Computed values

| compound | space group | case | theory | CBM depth below vacuum [eV] |
|---|---|---|---|---|
| Sn5SSe4 (100) surface | I4/mmm, #139 | 8.4 Å film | r2SCAN | 3.77 |